zinc-blende CdSe, temperature: 300, mass of: Se, mass: 32.1
functional: Boltzmann equation in r2SCAN, with Se's mass set to 32.1
average lattice thermal conductivity at 300 K (BTE, r2SCAN) with the atomic mass of one element changed: 10.98 W/(m K)
r2SCAN Boltzmann-transport lattice thermal conductivity κl along the best-conducting direction at 300 K after mass substitution on one element: 10.98 W/(m K)
lattice thermal conductivity along the least conductive direction at 300 K (BTE, r2SCAN, one element's atomic mass modified): 10.98 W/(m K)
ratio of κph along the most conductive direction to that along the least conductive at 300 K with one element assigned a different mass (Boltzmann transport, r²SCAN meta-GGA): 1.00
r2SCAN BTE isotope-pure κph at T = 300 K, averaged over directions, with one element assigned a different mass: 11.57 W/(m K)
r²SCAN BTE mode-averaged phonon linewidth normalized by frequency at 300 K with mass substitution on one element: 0.98 %

tetragonal In₂TlRbSe₄ (space group P4/nbm, #125)
functional: r2SCAN+rVV10
ΔHf: -0.89 eV per atom

LiNb6Ir (space group Pm-3), (201) surface
functional: DFT (r2SCAN)
surface energy γ: 2.45 J/m²

rhombohedral W₃N₂ (space group R-3m, #166)
functional: DFT (r2SCAN)
ΔHf: -0.26 eV per atom